Simulation summary

Mn3P in I-4 | r²SCAN | calculated VBM–CBM gap: 0.0 eV